First-principles data

Compound, Symmetry, experimental value, Functional, Incompressibility [GPa]
AgHgO4V, "P21/c, No. 14", -, r2SCAN, 61
CrN33O15Zr31, "P1, No. 1", -, r2SCAN, 207
ordered Hg0.5Zn0.5Sn0.75Ge0.25P2, "P-4, No. 81", -, r2SCAN+rVV10, 75
LaO9Ta3, "Pnma, No. 62", -, r2SCAN, 189
ordered RbIrPtGe0.5Si0.5As, "C2, No. 5", -, PBEsol, 53
CuGa5Se4, "I-4, No. 82", -, r2SCAN+rVV10, 47
Ni6SbSn, "P4/mmm, No. 123", -, r2SCAN, 188
GeNi, "Cmcm, No. 63", -, r2SCAN, 149
SSr3Te2, "P-3m1, No. 164", -, r2SCAN+rVV10, 41
Co3FeGa4, "P4/mmm, No. 123", -, r2SCAN, 159
Ba2O8Si3, "P21/c, No. 14", -, r2SCAN, 64
NaMgAl3TiSi2O12, C2, -, r2SCAN, 73
trirutile MgO6Sb2, -, -, r2SCAN+rVV10, 192
Lu2Y2C3, C2, -, r2SCAN+rVV10, 92
Bi2Sn2O7, P212121, -, r2SCAN, 114
SrZn2Ga2N4, P4/m, -, r2SCAN, 141
CdHfO3, "R-3, No. 148", -, r2SCAN, 156
Tl3VO4, P63, -, r2SCAN, 8
In2O8PV, "Amm2, No. 38", -, r2SCAN, 90
Cd2N3Ti4, "P63mc, No. 186", -, r2SCAN, 159
Al6Co17Fe9, "Fm-3m, No. 225", -, r2SCAN, 203
In3Si23, "Pm-3n, No. 223", -, r2SCAN, 87
C5TiW4, "R-3m, No. 166", -, r2SCAN, 371
O2Ti, "C2/m, No. 12", "O2Ti (tetragonal): bulk modulus = 206 GPa (293 K, polycrystal average from single-crystal data)", r2SCAN+U, 172
KZr3O2N2, R-3m, -, r2SCAN, 160
Mo2Ni3Si, "P63/mmc, No. 194", -, r2SCAN, 263
Ba4Cu3Si, Amm2, -, r2SCAN, 22
Rh4As3Se5, R3, -, r2SCAN, 135
H2S2Zn, "Fdd2, No. 43", -, r2SCAN, 16
Sb2ZnZr6, "P-62m, No. 189", -, r2SCAN, 116
B2IN3Sr2, "P21, No. 4", -, r2SCAN+rVV10, 29
Hf4N8Sc2Ta, "I4/mmm, No. 139", -, r2SCAN, 238